Calculated properties

Compound & Symmetry & Case & Functional & Remark & Result & measured \\
\hline
Li$_{4}$OBr$_{2}$ & No. 139 & - & HSE06 & - & theoretical band gap E$_{g}$ 6.02 eV & - \\
Ag$_{3}$Pd$_{5}$ & No. 65 & +0.8% uniaxial strain along [010] & r²SCAN & - & lattice parameter along the a axis 7.850 Å; lattice parameter b 8.152 Å; unit cell dimension c 3.936 Å; ρ$_{calc}$ 11.28 g/cm³; average nearest-neighbour interatomic distance 2.778 Å; shortest Ag–neighbor distance in the first coordination shell 2.774 Å & - \\
Mg3Cd2HgS6 & P3m1 & - & HSE06 & - & theoretical band gap E$_{g}$ 2.07 eV & - \\
Al$_{3}$Hf$_{6}$C$_{2}$N & No. 12 & - & r²SCAN & - & average DOS within approximately ±0.4 eV of the Fermi level 0.281 states/eV per atom; highest Gamma-point phonon wavenumber of the calculated cell 638.5 1/cm; mixing energy relative to Hf$_{2}$AlN and Hf$_{2}$AlC in the R-3m structure -18.23 meV atom⁻¹ & - \\
Ga$_{4}$In$_{3}$Sb$_{7}$ & No. 160 & - & PET-OMat-S+D3(BJ) (machine-learned potential) & without LO-TO splitting & highest Γ-point phonon frequency 213 1/cm & - \\
Ga6P3As2Sb & P-4m2 & - & PBEsol & doubtful & static relative permittivity 15.1 & - \\
Mo4GeC2Sb & P-6m2 & - & optB88-vdW & - & average volume per atom 14.3 Å³ per atom & - \\
Zn$_{4}$Se$_{3}$Te & No. 160 & - & B1WC & - & theoretical lowest direct band-gap energy E$_{dir}$ 1.395 eV & - \\
Hf$_{2}$Sc$_{2}$O$_{7}$ & No. 227 & - & SevenNet-l3i5 (machine-learned potential) & - & aggregate compressional wave velocity V$_{P}$ 6.333 km/s; transverse elastic wave velocity in the polycrystal 3.451 km/s; θ$_{D}$ from elastic constants 498.2 K & - \\
HgCd$_{2}$Se$_{3}$ & No. 9 & -0.75% biaxial strain in the (001) plane & Stillinger-Weber (force field) & - & strain energy 1.032 meV atom⁻¹; ⟨σ$_{∥}$⟩ (tension positive) -0.802 GPa & - \\
Ti$_{2}$HfC & No. 65 & - & r²SCAN & - & incompressibility 141 GPa & - \\
SrMgCu2 & R3m & on the lattice of SrMgZn2 & r²SCAN & - & ρ$_{0λ}$ along c 22.81 10⁻¹⁶ Ω m² & - \\
TaCo & Pm-3m & on the lattice of VCo & mTASK & - & average DOS within approximately ±0.2 eV of the Fermi level 0.287 states/eV per atom; ⟨v$_{F}$⟩ 6.489 10⁵ m/s; spin polarization near E$_{F}$ 30.97 %; maximum atom-resolved spin moment 1.602 Bohr magnetons & - \\
Rb$_{4}$HI$_{2}$Cl & No. 65 & - & PBEsol & - & Hill-averaged shear modulus G$_{H}$ 4.90 GPa; E$_{VRH}$ 12.75 GPa; highest Gamma-point phonon wavenumber of the calculated cell 597.8 1/cm; ν$_{H}$ 0.300; aggregate compressional wave velocity V$_{P}$ 2.363 km/s; transverse elastic wave velocity in the polycrystal 1.262 km/s & - \\
AgNaC$_{2}$ & No. 187 & - & PBEsol & - & highest Gamma-point phonon wavenumber of the calculated cell 1974 1/cm & - \\
Sn$_{2}$Ba & No. 227 & - & LDA & doubtful & average DOS within approximately ±0.2 eV of the Fermi level 0.603 states/eV per atom & - \\
Y2IrSi & Amm2 & +2% uniaxial strain along [001], other dimensions held & PET-OMat-S (machine-learned potential) & - & wavenumber of the lowest-lying optical phonon at the Brillouin zone centre (negative if imaginary) 94.25 1/cm & - \\
GaInCaTe$_{2}$S$_{2}$ & No. 1 & - & PBE0 & - & theoretical band gap E$_{g}$ 3.48 eV & - \\
InLuK$_{2}$O$_{4}$ & No. 10 & - & SevenNet-0 (machine-learned potential) & - & incompressibility 86 GPa & - \\
Sn$_{2}$GeSi & No. 8 & - & rSCAN & doubtful: it includes the strain energy of another functional's geometry & ΔE$_{f}$ 0.34 eV/atom & - \\
AcAg2BS4 & I222 & - & PBEsol & - & ΔE$_{f}$ -0.91 eV/atom & - \\
MnCu$_{4}$Se$_{4}$ & No. 121 & at 8 GPa & PBEsol & - & net magnetization 0.33 Bohr magnetons per atom & - \\
wurtzite BP & - & - & evGW0@PBEsol & - & theoretical band gap E$_{g}$ 1.78 eV & BP (phase not stated): band gap = 2.1 eV (indirect, approximate) \\
MgCaGe$_{3}$ & No. 31 & - & HSE06 & doubtful: it includes the strain energy of another functional's geometry & ΔE$_{f}$ -0.20 eV/atom & - \\